Computed values

## Pd3Au3Ga2 in P-62m
r²SCAN results
states at Fermi level with spin-orbit coupling: 0.48 per eV per atom

## tetragonal GaPd2Pt6 in No. 136
r²SCAN results
states at Fermi level with spin-orbit coupling: 0.99 per eV per atom

## monoclinic CaPdSn4 in No. 11
r²SCAN results
states at Fermi level with spin-orbit coupling: 0.43 per eV per atom

## tetragonal CuNi12Sb3 in No. 123
r²SCAN results
states at Fermi level with spin-orbit coupling: 0.41 per eV per atom